DFT results

La2O2(CO3) (space group Ama2) by r²SCAN -> formation enthalpy -3.03 eV per atom
FeHfSb (space group F-43m, No. 216) by r²SCAN -> formation enthalpy -0.33 eV per atom